DFT results

rev-vdW-DF2 run on the reaction AlH(CH3)F* → AlH(CH3)* + F* on Al/Ru-terminated RuAl(110) (remark: this method missed its lab check; the top lies below the separated reactants or products) finished: activation barrier relative to the adsorbed reactant = 0.44 eV, TS energy vs. gas-phase reactant = -2.34 eV
RPBE//rev-vdW-DF2 run on reaction Ti(N(CH3)2)2Cl2* → Ti(N(CH3)2)Cl2* + N(CH3)2* on Si/Ti-terminated C54-TiSi2(131) (axes a < b < c) (remark: it probably has a faster way to split) finished: activation barrier relative to the adsorbed reactant = 0.45 eV, TS energy vs. gas-phase reactant = -0.46 eV
rev-vdW-DF2 run on reaction (CH3)2NNH2* → N(CH3)2* + NH2* on Ir(111) precovered with 1.9 (MeCp) per nm², slab area 1.61 × 10⁻¹⁴ cm² per cell (remark: this method missed its lab check on clean surfaces' barriers) finished: activation barrier relative to the adsorbed reactant = 0.26 eV
optB88-vdW//rev-vdW-DF2 run on reaction AlH3(N(CH3)3)* → AlH2(N(CH3)3)* + H* on Rh(111) precovered with 1.9 acac per nm², 1.57 nm² cell, acac: acetylacetonate (remark: the same calculation in rev-vdW-DF2 missed its lab check on clean surfaces' barriers; it may split as it lands) finished: activation barrier relative to the adsorbed reactant = 0.08 eV
RPBE//rev-vdW-DF2 run on dissociation of adsorbed SiBr₂N(CH₃)₂ into adsorbed N(CH₃)₂ and SiBr₂ on the (110) surface of tetragonal MoSi₂, Mo/Si-terminated finished: activation barrier relative to the adsorbed reactant = 1.30 eV
r2SCAN+rVV10//rev-vdW-DF2 run on *CH₂C(CH₂)N → *CH₂CN + *CH₂ on the Al-terminated (100) facet of NiAl (remark: the same calculation in rev-vdW-DF2 missed its lab check) finished: activation barrier relative to the adsorbed reactant = 2.62 eV
rev-vdW-DF2 run on elementary step Mo((CH₃)₃CN)2Cl₂* → Mo((CH₃)₃CN)Cl₂* + (CH₃)₃CN* on an H-precovered (11.4 nm⁻²) Mo(110) slab, slab area 1.75 × 10⁻¹⁴ cm² per cell (remark: this method missed its lab check on clean surfaces' barriers) finished: activation barrier relative to the adsorbed reactant = 0.59 eV, TS energy vs. gas-phase reactant = -3.65 eV, ETS(covered) − ETS(clean), both relative to the gas phase = 1.45 eV
optB88-vdW//rev-vdW-DF2 run on reaction (CH3)2NNH2* → N(CH3)2* + NH2* on Ru(0001) precovered with 1.3 hfac per nm², 1.59 nm² cell, hfac: hexafluoroacetylacetonate (remark: the same calculation in rev-vdW-DF2 missed its lab check on clean surfaces' barriers) finished: activation barrier relative to the adsorbed reactant = 0.48 eV